{"formula": "polar Pca2₁ phase of HfO₂ with 3.12 cat.% Ba and compensating vacancies on 1.56% of O sites", "case": "(001) film, εxx = εyy = +2%, single SQS cell (Hf₃₁BaO₆₃)", "xc": "r²SCAN+rVV10", "CN_eff(Ba)": 7.0, "d_mean(Ba), bond length [Å]": 2.611, "CN_eff(Hf)": 6.5, "d_mean(Hf), bond length [Å]": 2.139, "CN_eff(O)": 3.3, "d_mean(O), bond length [Å]": 2.140}
{"formula": "tetragonal (P42/nmc) ZrO2 with Ba on 3.12% of the cation sites and compensating vacancies on 1.56% of the O sites", "case": "clamped to the polar phase's (001) plane at -1% biaxial strain, in its own lowest orientation, one quasi-random Zr31BaO63 cell", "xc": "r²SCAN+rVV10", "CN_eff(Ba)": 7.4, "d_mean(Ba), bond length [Å]": 2.574, "CN_eff(Zr)": 6.5, "d_mean(Zr), bond length [Å]": 2.142, "CN_eff(O)": 3.3, "d_mean(O), bond length [Å]": 2.144}